Calculated properties

When hydrogen interstitial in a-In₂O₃ (180-atom supercell, sample 6, E_F at the CBM, referenced to ½H₂) is calculated with hybrid DFT (HSE06) (remark: a learned potential made the glass; not checked against measurements; includes a lasting rearrangement of the glass), the formation energy of the charge -1 defect at its most stable site as an OH group with two electrons trapped alongside is 0.55 eV.
We ran DFT (r2SCAN) on an O vacancy in amorphous Ga-Zn oxide (Ga:Zn = 5:1) (174-atom sample no. 7, Fermi level at the conduction band minimum, against ½O2) (remark: a learned potential made the glass; not checked against measurements) and found that its defect formation energy at the lowest-energy site, q = +2 is 3.30 eV and its defect formation energy at the lowest-energy site, q = 0 is 3.12 eV.